Calculated properties

*RuO4 → *RuO3 + *O on Ru(0001) predosed with hydrogen to 11.8 atoms nm⁻², slab area 1.02 × 10⁻¹⁴ cm² per cell by harmonic transition-state theory on r2SCAN+rVV10//rev-vdW-DF2 (remark: the same calculation in rev-vdW-DF2 missed its lab check on clean surfaces' barriers; it may split as it lands; may be too fast, as any rise to the separated fragments isn't counted) => log10 k_fwd (s⁻¹) at 200 °C 9.4, log10 k_fwd (s⁻¹) at 300 °C 9.9, log10 k_fwd (s⁻¹) at 400 °C 10.3
beta-Si3N4, S substituting for N, charge -2, spin 1/2, on the N site with 3 Si at a mean 1.74 Å, about C1 symmetry, nucleus: Si with 3 N at 1.80 to 1.87 Å, 1 S at 2.22 Å and 1 Si at 2.44 Å, 2.87 Å from the atom with the most spin by HSE06 (remark: this charge is never the stable one) => atomic spin population (Voronoi partitioning) 0.122 electrons, site-projected net spin of s character (PAW sphere) 0.008 electrons, l = 1 component of the spin population in the atom's PAW sphere 0.024 electrons, d-projected spin magnetization within the atom's PAW sphere 0.017 electrons
α-cristobalite SiO2(101) terminated by 4.9 non-geminal single silanol groups per nm², reaction O-SiCl3* + H2O → O-SiCl2(OH)* + HCl (co-reactant's ligand exchange; following O-H* + SiCl4 → O-SiCl3* + HCl; the grafted Si is bonded to one O of the surface), slab model with a 1.63 nm² lateral cell by transition-state theory on RPBE//r2SCAN+rVV10 (remark: r2SCAN+rVV10 missed its lab check on barriers; a higher saddle may lie on the way) => log10 of the number of barrier crossings per second per free site from the gas at 1 Torr, 100 °C -9.4, log10 of the number of barrier crossings per second per free site from the gas at 1 Torr, 200 °C -7.3, log10 of the number of barrier crossings per second per free site from the gas at 1 Torr, 300 °C -6.0, log10 of the number of barrier crossings per second per free site from the gas at 1 Torr, 400 °C -5.1, log10 of the rate constant in s⁻¹ from the adsorbed state at 100 °C -2.9, log10 of the rate constant in s⁻¹ from the adsorbed state at 200 °C 0.0
amorphous In-Ga-Zn-O (In:Ga:Zn = 2:1:2), Ga atom (bonded to 4 O; 3.91 Å from the defect) at an O vacancy holding one H (charge +1; as H on metal; the missing O was bonded to 2 In and 2 Zn; nearest metals In at 2.1 Å, In at 2.3 Å, Zn at 2.5 Å, Zn at 3.1 Å and In at 3.7 Å) by LAK on r2SCAN geometries (remark: such values missed their lab check; a learned potential made the glass) => NQCC C_Q for Ga-71 -25.1 MHz
an isolated pair of neutral Cr and Y atoms, lowest electronic state found, spin-unrestricted by scalar-relativistic r2SCAN => difference between the numbers of majority- and minority-spin electrons at 0.25 Å 1, difference between the numbers of majority- and minority-spin electrons at 0.3 Å 3, difference between the numbers of majority- and minority-spin electrons at 0.35 Å 5, difference between the numbers of majority- and minority-spin electrons at 0.4 Å 5, difference between the numbers of majority- and minority-spin electrons at 0.45 Å 5, difference between the numbers of majority- and minority-spin electrons at 0.5 Å 1
BN in F-43m, Si on N's site, charge -1, no free-carrier scattering by HSE06 (partly with r2SCAN force constants) + T-matrix and Boltzmann transport (remark: the same calculation in r2SCAN missed its lab check on dopants that give free carriers; the defect's scattering is probably a little low) => critical defect density nc for a 10% loss of lattice thermal conductivity (LTC) at 300 K 7.8e+18 per cm³, critical defect density nc for a 50% loss of lattice thermal conductivity (LTC) at 300 K 1.6e+20 per cm³
gas-phase reaction Bi(OEt)3 + H2O → Bi(OH)(OEt)2 + EtOH by transition-state theory on CCSD(T)//PBE0-D3(BJ) (remark: not checked against measurements; the barrier from the reactants' complex may be much higher) => log10 of the pseudo-first-order rate constant in s⁻¹ at 100 Pa of co-reactant and 200 °C -0.8, log10 of the pseudo-first-order rate constant in s⁻¹ at 100 Pa of co-reactant and 300 °C -0.4, log10 of the pseudo-first-order rate constant in s⁻¹ at 100 Pa of co-reactant and 400 °C -0.1
cleavage of the Fe(CO)4–Cl bond in gas-phase FeCl(CO)4 by ωB97M-V//ωB97X-D3(BJ) (remark: not checked against measurements; a ground state's spin is unsure) => energy required to break the bond at T = 0 K 3.24 eV
formation of the [AsO(OH)2]⁻ anion by H⁺ release from aqueous [As(OH)3] by PBE0-D3(BJ)/SMD//B3LYP-D4 with 12 explicit outer waters (remark: the same calculation in ωB97M-V/SMD missed its lab check; the method's mean absolute error on like measurements is 2.2 log units; a structure keeps a stray imaginary mode) => acidity constant pK_a at 25 °C 7.9
initially clean Si(100)-p(2×2) with buckled dimers after adsorption of 10.2 Br atoms per nm², removal of one surface atom as SiBr4(g), periodic surface cell, 1.18 nm² in area by rev-vdW-DF2//r2SCAN+rVV10 (remark: not checked against measurements; a rebuilt layer, which a real surface needn't reach; an upper bound) => energy required for removal at the least strongly held site found, any ligands being taken from the surface 1.23 eV
antipolar Pbca phase of Hf0.5Zr0.5O2 with 6.25% Ti substitution on the cation sublattice, εxx = εyy = +3% referred to the polar phase's (001) plane, this phase's own lowest-energy orientation, one SQS realization, Hf15Zr15Ti2O64 by r2SCAN (remark: not checked against measurements) => smallest pseudocubic lattice constant 4.887 Å, bpc (apc ≤ bpc ≤ cpc) 5.181 Å, longest cell edge in the pseudocubic setting 5.423 Å
amorphous In-Ga-Zn-O (In:Ga:Zn = 1:1:2), O atom (neighbours Ga at 1.87 Å (which has 4 O), Zn at 1.99 Å (3 O), Zn at 2.14 Å (4 O), In at 2.17 Å (6 O)), no defects, quench #2, broadening = 1 eV, energy calibrated to expt. ZnO peak by LAK with a full core hole on r2SCAN geometries (remark: such values missed their lab check; a learned potential made the glass) => O K-edge absorption onset at a cross section of 0.25 Mb 532.45 eV, E_centroid (O K-edge XAS, 528–548 eV) 538.26 eV, energy position of peak 1 of 2 in the O K-edge X-ray absorption near-edge structure 534.0 eV, photon energy of O K-edge absorption peak 2 of 2 536.9 eV
amorphous MgSiO3, one H2 molecule, at one cell's bottleneck, in a ring of 1 Mg, 4 Si and 5 O atoms, centred 1.74 Å from the nearest atom of the undisturbed glass, closest contact H to O 2.10 Å by rev-vdW-DF2 on r2SCAN+rVV10 geometries (remark: not checked against measurements; a learned potential made the glass) => permeation energy barrier ΔE_perm (top of the easiest pathway through the glass, with the free gas as zero) 1.36 eV, diffusion activation energy ED (maximum along the most favourable pathway through the glass, measured from the most stable site) 1.44 eV
AlAu in No. 11, Al excess of 0.2 at.%, monoclinic cell setting with β = 92° by RPBE + transition-state theory with r2SCAN vibrations (remark: the same calculation in r2SCAN missed its lab check on diffusion in compounds; a lower path may exist) => Arrhenius activation energy of the b-axis mass-transport diffusion coefficient of complete formula units (not a tracer coefficient) at 300 °C 1.13 eV, log10[Df.u. (cm² s⁻¹)] for net mass transport, not tracer diffusion, at 100 °C, ∥ b -18.0, log10[Df.u. (cm² s⁻¹)] for net mass transport, not tracer diffusion, at 300 °C, ∥ b -13.4, log10[Df.u. (cm² s⁻¹)] for net mass transport, not tracer diffusion, at 400 °C, ∥ b -11.7
the gas-phase dissociation Ti(C5Me5)(OMe)⁺ → Ti(OMe)⁺ + C5Me5 by ωB97M-V//ωB97X-D3(BJ) (remark: not checked against measurements) => dissociation energy D_0 4.88 eV
substitutional Co on the Ir site at the Σ3 (112)[1-10] symmetric tilt grain boundary of CsCl-type IrAl, 1 solute atom per 0.88 nm² by PBEsol (remark: not checked against measurements) => Rice-Wang embrittlement energy per solute atom, signed negative for embrittlers and positive for cohesion enhancers, solute at its lowest-energy site on either fracture surface 0.23 eV